Computed values

DFT (PBEsol) predicts that ordered ZnSe0.5S0.5 (P4/nmm) (superlattice period 4 + 4) has a density of states within about 0.4 eV of the Fermi level of 0.261 states/eV per atom.
DFT (PBEsol) gives In4AlBP2Bi4 (C222) (superlattice period 1 + 1) a density of states within about 0.4 eV of the Fermi level of 0.133 states/eV per atom.
optB88-vdW gives ordered Si0.5Ge0.5S2 (I-4) (superlattice period 1 + 1) (remark: doubtful: it relaxed to a cell whose proportions differ from the given one's by over 8%) a transverse speed of sound in a polycrystal of 2.670 km/s and an elastic Debye temperature of 310.2 K.
DFT (r2SCAN) gives VWO4 (P21/m) (4 + 4 superlattice) a mean distance from V to its 6 nearest neighbours of 1.968 Å.
vdW-DF-C09 predicts that HfZrTi2Te8 (P2/m) (1 + 1 superlattice) (remark: doubtful: it includes the strain energy of another functional's geometry) has a formation energy of -0.78 eV/atom.
BEEF-vdW gives Co2PtPdSi2 (P-4m2) a calculated band gap of 0.00 eV.
DFT (PBEsol) predicts that Pt6SnPb (Fm-3m) (superlattice period 1 + 1) has a density of states within about 0.4 eV of the Fermi level of 0.338 states/eV per atom.
DFT (r2SCAN) gives LaPd2SbAs (P4/nmm) a volume of 21.4 Å³/atom.
DFT (PBEsol) gives HfBiSb (P4/nmm) (superlattice period 1 + 1) a density of states within about 0.4 eV of the Fermi level of 0.342 states/eV per atom, a shear modulus (Hill average) of 32.47 GPa, a Young's modulus (Hill average) of 86.61 GPa, an elastic constant C11 of 122.0 GPa, an elastic constant C13 of 48.98 GPa and an elastic constant C33 of 156.1 GPa.
DFT (r2SCAN) predicts that Co3Ru3Al5Ge (Cmmm) (2 + 2 superlattice) (remark: doubtful: it includes the strain energy of another functional's geometry) has a formation energy of -0.57 eV/atom.
DFT-LDA gives AuInGeS4 (I-4) (remark: doubtful: it includes the strain energy of another functional's geometry) a formation energy of -0.41 eV/atom.
DFT-LDA gives an isolated sheet of ordered In0.5Ga0.5Se (parallel bilayer, Se-on-Se stacking) (remark: doubtful) an electron affinity of 4.40 eV.